Computed values

When a Si vacancy plus added H near the amorphous SiO2/amorphous InGaZnO4 interface (1.8 angstroms inside the SiO2 (amorphous) from interface 1) is calculated with TASK (remark: one site in one model; shallow levels aren't counted; the passivant doesn't stay bonded at the defect; the defect moves or rebonds away from this site; includes a wider rearrangement of the stack), the equilibrium trap charge state with EF at Ev of a-InGaZnO4 is 1 e and the equilibrium charge state at EF = EC in a-InGaZnO4 is -3 e.
We ran TASK on near-interface C_O plus H in an a-Al2O3/a-InGaZnO4 stack (6.3 angstroms inside the InGaZnO4 (amorphous) from interface 2) (remark: one site in one model; shallow levels aren't counted; the passivant doesn't stay bonded at the defect; the defect moves or rebonds away from this site; includes a wider rearrangement of the stack; its depth differs with its charge) and found that its equilibrium trap charge state with EF at Ev of a-InGaZnO4 is 7 e and its equilibrium charge state at EF = EC in a-InGaZnO4 is 1 e.
When near-interface W_Ga plus F in an a-HfO2/a-InGaZnO4 stack (2.8 angstroms inside the InGaZnO4 (amorphous) from interface 1) is calculated with HISS (remark: one site in one model; shallow levels aren't counted; its depth differs with its charge), the equilibrium trap charge state with EF at Ev of a-InGaZnO4 is 2 e and the equilibrium charge state at EF = EC in a-InGaZnO4 is 1 e.